DFT-r2SCAN run on Ga-site Sn with added H close to the a-HfO2/a-InGaZnO4 interface, d_int = 1.2 Å (in a-InGaZnO4, from interface #1) (remark: one site in one model; includes a wider rearrangement of the stack; an unsure charge correction; not checked against measurements) finished: binding energy (positive if bound) relative to interstitial H 5.8 Å into the amorphous InGaZnO4 (Fermi level at the VBM of amorphous InGaZnO4) = -0.23 eV, binding energy (positive if bound) relative to interstitial H 5.8 Å into the amorphous InGaZnO4 (Fermi level at mid-gap of amorphous InGaZnO4) = -0.23 eV, binding energy (positive if bound) relative to interstitial H 5.8 Å into the amorphous InGaZnO4 (Fermi level at the CBM of amorphous InGaZnO4) = -0.23 eV
optB88-vdW on rev-vdW-DF2 geometries run on bare m-WO3(001) surface, ordered monolayer of the carboxylic acid C12H25NO2 (R-COOH → RCOO* + H*, R = 11-aminoundecyl, H* on a surface anion) (remark: not checked against measurements; a small difference, which magnifies errors; at one density or more, protons moved, so the layer isn't quite the equation's product) finished: reaction energy per added molecule (on going from 1.84 to 3.69 per nm², negative if favourable) = -2.9 eV
r2SCAN+rVV10//rev-vdW-DF2 run on the reaction cyclo[CH(SiCl)CHCHCHCH]* → cyclo[CH(Si)CHCHCHCH]* + Cl* on Sc/Si-terminated ScSi(010) (axes c < a < b) (remark: the same calculation in rev-vdW-DF2 missed its lab check) finished: activation barrier from the adsorbed reactant = 0.02 eV
DD-r2SCAN run on zinc-blende aluminum arsenide, Al antisite on the As site (Al_As), spin magnetic moments of 1 and 0 μB in charge states -1 and -2, respectively (remark: such values missed their lab check) finished: relaxation energy (charge -1, from the geometry of charge -2) = 0.27 eV, Huang Rhys factor (charge -1, from the geometry of charge -2) = 13, effective phonon energy (charge -1, along the -1/-2 configuration coordinate) = 19 meV, relaxation energy (charge -2, from the geometry of charge -1) = 0.28 eV, Huang Rhys factor (charge -2, from the geometry of charge -1) = 14, effective phonon energy (charge -2, along the -1/-2 configuration coordinate) = 18 meV